DFT results

ωB97M-V//ωB97X-D3(BJ) gives the gas-phase electron-impact dissociative ionization B(SiH3)2 + e⁻ → SiH3⁺ + B(SiH3) + 2e⁻ (remark: not checked against measurements; a structure keeps a stray imaginary mode) a thermochemical threshold energy at 0 K of 11.27 eV.

DD-r²SCAN gives the Ge-vacancy pair (Ge_Al–V_Al) in w-aluminium nitride (lowest-energy configuration for each charge state) (remark: not checked against measurements) a lowest principal value of the elastic dipole (positive if it expands the crystal) (charge 0) of 3.6 eV, a middle principal value of the elastic dipole (positive if it expands the crystal) (charge 0) of 4.6 eV and a highest principal value of the elastic dipole (positive if it expands the crystal) (charge 0) of 7.6 eV.

ωB97M-V//ωB97X-D3(BJ) gives the BH2(OH2) + H⁺ dissociation channel of isolated BH3(OH2)⁺ (remark: not checked against measurements) a dissociation energy at 0 K of 8.42 eV.

r²SCAN+rVV10//rev-vdW-DF2 predicts that PtF5 (P21/c) (remark: not checked against measurements; open d shells are described poorly without a U) has a harmonic free energy of formation at 200 °C (from solid Pt and F2 gas at 1 bar) of -0.998 eV/atom, a harmonic free energy of formation at 300 °C (from solid Pt and F2 gas at 1 bar) of -0.933 eV/atom and a harmonic free energy of formation at 400 °C (from solid Pt and F2 gas at 1 bar) of -0.869 eV/atom.

PBEsol on HSE06 geometries predicts that the P-N pair (P_Si–N_i) in 4H-carborundum (4H polytype, charge +1, spin 1/2, on the quasi-cubic site of Si, about C1 symmetry, nucleus: Si with 4 C at 1.82 to 1.89 Å, 1.82 Å from the atom with the most spin) has a net spin on the atom (in its Voronoi cell) of 0.009 electrons.

CCSD(T)//ωB97X-D3(BJ) gives the gas-phase ion-pair formation e⁻ + AsH2Me → AsH2⁻ + CH3⁺ + e⁻ (remark: not checked against measurements) a thermochemical threshold energy at 0 K of 11.20 eV.

r²SCAN+rVV10 predicts that calcium- and hafnium-codoped wurtzite AlN, with 8.33% and 8.33% of cation sites occupied, respectively (film orientation (0001), -1% biaxial strain, Al40Ca4Hf4N48 simulation cell, one quasi-random structure) has a density of 4.104 g/cm³, an effective polar phonon frequency (perpendicular to c) of 630 cm-1 and an effective polar phonon frequency (along c) of 554 cm-1.

ωB97X-D3(BJ) gives gaseous SeMe(SiH3)⁻ (doublet, in loosely held pieces, anion of: methyl(silyl)selenium) a Hirshfeld charge on the Se atom of -0.62 e and a Hirshfeld spin population on the Se atom of 0.07.

LDA on PBEsol geometries gives randomly placed H atoms on N sites in TaN (P-6m2) (2.9 per 100 lattice sites, or 6% of the N sites) a density of states at the Fermi level of 0.24 states/(eV atom).

DFT (r2SCAN) gives monoclinic (P21/c) ZrO2 with Sc on 6.25% of the cation sites and compensating vacancies on 1.56% of the O sites (stress-free, one quasi-random Zr30Sc2O63 cell) (remark: not checked against measurements) a mean optical permittivity of 4.80.

rev-vdW-DF2//r²SCAN+rVV10 predicts that the reaction H(g) + H* → H2(g) (abstraction by a radical) at a surface Ge atom on hydrogen-covered germanium (001) 2×1 surface (lateral cell area of 2.56 nm²) (remark: not checked against measurements) has a reaction energy (from the separated reactants to the separated products) of -1.70 eV, a reaction energy (from the separated reactants to the adsorbed products, before desorption) of -1.73 eV and a desorption energy of the gaseous product of 0.04 eV.

r²SCAN+rVV10 predicts that tetragonal HfO2 in P42/nmc with Zr on 25% of cation sites, dopants filling adjacent cation planes in sequence, normal to c of the polar phase (Hf24Zr8O64 supercell, zero stress) has a mean Born effective charge of Zr of 5.36 e, a mean Born effective charge of Hf of 5.30 e and a mean Born effective charge of O of -2.66 e.

HSE06 on r²SCAN+rVV10 geometries predicts that Sr-doped monoclinic HfO2 (P21/c) with Sr on 3.12% of cation sites and charge-compensating vacancies on 1.56% of O sites (lattice-matched to the polar phase's (111) plane under -2% biaxial strain, own minimum-energy orientation, cation disorder from a single Hf31SrO63 SQS) (remark: not checked against measurements; the monoclinic phase is strongly distorted) has a calculated band gap (counting any defect levels) of 5.62 eV.

DFT (r2SCAN) predicts that an O atom (bonded to 2 In and 1 Ga; 3.96 Å from the defect) at an O vacancy (charge +2; the missing O was bonded to 3 In; nearest metals In at 2.3 Å, In at 2.4 Å, In at 2.5 Å, In at 2.8 Å and Ga at 3.7 Å) in non-crystalline In-Ga oxide of metal composition In:Ga = 3:1 (remark: such values missed their lab check; a learned potential made the glass) has a quadrupole coupling C_Q of ¹⁷O of 4.06 MHz and a field-gradient asymmetry η of 0.23.

rev-vdW-DF2 predicts that the bond scission of adsorbed CH3N(CH2)CH2 that gives CH3N(CH)CH2* and H* on molybdenum (110) (remark: this method missed its lab check) has an activation barrier from the adsorbed reactant of 0.61 eV.

transition-state theory on optB88-vdW//r²SCAN+rVV10 gives the reaction [C5H7O2]* + HfCl4 → Cl* + [C5H7O2]HfCl3* at a full inhibitor layer of acetylacetone (enol) (bound by Hacac + OH* → C5H7O2* + H2O; 3.3 per nm²) on amorphous HfO2 with 6.7×10¹⁴ OH/cm² (surface cell area 1.19 nm², p = 10 Pa) (remark: not checked against measurements; from a constrained structure, not a true saddle; in the adsorbed product the ligand only bridges to the surface; one patch of a glass that a learned potential made; the product can fall back, so it assumes a further step that takes 1 s; the top may be a constrained point on the way into the layer; with estimated vibrations) a log10 of the net rate per site in s⁻¹, ignoring competing reactions (150 °C) of 3.7, a log10 of the net rate per site in s⁻¹, ignoring competing reactions (250 °C) of 2.2 and a log10 of the net rate per site in s⁻¹, ignoring competing reactions (350 °C) of -0.4.